DFT results

(CH3)2NNH2* → CH3N(CH2)NH2* + H* on Ir(111) precovered with 2.9 CH2CHCH2/nm², slab area 1.03 × 10⁻¹⁴ cm² per cell by harmonic transition-state theory on optB88-vdW//rev-vdW-DF2 (remark: the same calculation in rev-vdW-DF2 missed its lab check on clean surfaces' barriers; the layer rearranges into a higher form than its reference, and a lower one may exist; may be too fast, as any rise to the separated fragments isn't counted) -> log10 of the forward rate constant in s⁻¹ (200 °C) 7.4, log10 of the forward rate constant in s⁻¹ (300 °C) 8.5, log10 of the forward rate constant in s⁻¹ (400 °C) 9.2
the reaction Rh(EtCp)(cod)* → Rh(cod)* + (EtCp)* on Rh(211) precovered with 7.9 NH per nm², 1.78 nm² cell, cod: 1,5-cyclooctadiene by harmonic transition-state theory on RPBE//rev-vdW-DF2 (remark: only an estimate, as no saddle converged; may be too fast, as any rise to the separated fragments isn't counted; the reactant is unbound in this method, so this means little) -> log10 of the forward rate constant in s⁻¹ (200 °C) -15.7, log10 of the forward rate constant in s⁻¹ (300 °C) -10.9, log10 of the forward rate constant in s⁻¹ (400 °C) -7.4
reaction RuO(Cp)* → RuO* + (Cp)* on Ru(10-15) by harmonic transition-state theory on RPBE//rev-vdW-DF2 (remark: an adsorbate's ring lies on the surface, and has nearly left its metal; the barrier may be too low, as DFT didn't follow the whole path) -> log10 of the forward rate constant in s⁻¹ (200 °C) 9.0, log10 of the forward rate constant in s⁻¹ (300 °C) 9.7, log10 of the forward rate constant in s⁻¹ (400 °C) 10.2
loss of one H atom from adsorbed HCOOH to the Mo(321) surface, leaving HCOO* and H*, at a CO precoverage of 9.0 per nm², 1.11 nm² cell by harmonic transition-state theory on RPBE//rev-vdW-DF2 (remark: the surface itself rearranges; the layer has a lower arrangement that the search missed; the search may have missed a lower arrangement of the layer) -> log10 of the forward rate constant in s⁻¹ (200 °C) 3.1, log10 of the forward rate constant in s⁻¹ (300 °C) 4.9, log10 of the forward rate constant in s⁻¹ (400 °C) 6.1
elementary step AlI* → Al* + I* on the Al-terminated (10$\bar{1}$1) surface of Ni$_2$Al$_3$ by harmonic transition-state theory on r²SCAN+rVV10//rev-vdW-DF2 (remark: the same calculation in rev-vdW-DF2 missed its lab check on barriers) -> log10 of the forward rate constant in s⁻¹ (200 °C) 10.1, log10 of the forward rate constant in s⁻¹ (300 °C) 10.5, log10 of the forward rate constant in s⁻¹ (400 °C) 10.8, log10 of the backward rate constant in s⁻¹ (300 °C, per site at unit coverages) 6.1, log10 of the reaction probability per collision from the gas (300 °C) 0.0
reaction Al(N(CH3)2)* + H* → Al* + HN(CH3)2* on Al/Cu-terminated η2-CuAl(001) (axes b < c < a) by harmonic transition-state theory on optB88-vdW//rev-vdW-DF2 (remark: the same calculation in rev-vdW-DF2 missed its lab check on barriers; the saddle is only one stage's, and another may be higher; a lower path, on which other bonds change too, may exist; DFT didn't follow the whole path) -> log10 of the forward rate constant in s⁻¹ (200 °C, per site at unit coverages) -3.7, log10 of the forward rate constant in s⁻¹ (300 °C, per site at unit coverages) -0.6, log10 of the forward rate constant in s⁻¹ (400 °C, per site at unit coverages) 1.6, log10 of the backward rate constant in s⁻¹ (300 °C, per site at unit coverages) 2.9
decomposition of Si$_2$H$_6$* to SiH$_3$SiH$_2$* + H* over Co/Si-terminated CoSi(100) in the presence of coadsorbed CH$_2$CHCH$_2$ (3.4 nm⁻²), 1.17 nm² cell by harmonic transition-state theory on rev-vdW-DF2 (remark: this method missed its lab check on clean surfaces' barriers; the layer rearranges into a higher form than its reference, and a lower one may exist; an adsorbed state may be short-lived; it may split as it lands) -> log10 of the forward rate constant in s⁻¹ (200 °C) 12.7, log10 of the forward rate constant in s⁻¹ (300 °C) 12.8, log10 of the forward rate constant in s⁻¹ (400 °C) 12.9